Calculated properties

Q: What does HSE06 on r2SCAN geometries give for an O atom (bonded to 1 Ga and 3 Zn at 1.84 to 2.18 Å) in amorphous Ga-Zn oxide (Ga:Zn = 2:1) (defect-free, quenched sample 6) (remark: such values missed their lab check; a learned potential made the glass)?
A: The NQCC C_Q for ¹⁷O is -2.56 MHz.

Task: estimate the HSE06 on r2SCAN geometries result for an O atom (bonded to 1 In, 1 Ga and 1 Zn; 3.60 Å from the defect) at an O vacancy (charge +2; the missing O was bonded to 2 In and 1 Ga; nearest metals Ga at 2.0 Å, In at 2.4 Å, In at 2.4 Å, Zn at 3.1 Å and Ga at 3.3 Å) in amorphous In-Ga-Zn oxide (In:Ga:Zn = 2:1:2) (remark: such values missed their lab check; a learned potential made the glass).
Answer: NQCC C_Q for ¹⁷O 6.04 MHz

Task: estimate the HSE06 on r2SCAN geometries result for an O atom (bonded to 4 In; 3.20 Å from the defect) at interstitial H (charge -1; as a hydroxyl; nearest metals In at 2.5 Å, In at 2.7 Å, In at 2.7 Å, In at 2.7 Å and In at 2.8 Å) in a-InGaO (In:Ga = 2:1) (remark: such values missed their lab check; a learned potential made the glass; metals trap two of the electrons, and in HSE06 such forms are almost never as stable as charge +1; includes a lasting rearrangement of the glass).
Answer: NQCC C_Q for ¹⁷O -3.82 MHz

Task: estimate the r²SCAN result for an O atom (bonded to 3 In; 3.74 Å from the defect) at interstitial H (charge +1; as a hydroxyl; nearest metals In at 2.4 Å, In at 2.6 Å, In at 2.7 Å, In at 2.9 Å and In at 3.0 Å) in amorphous In2O3 (a-In2O3) (remark: such values missed their lab check; a learned potential made the glass).
Answer: NQCC C_Q for ¹⁷O 4.85 MHz and η_Q 0.62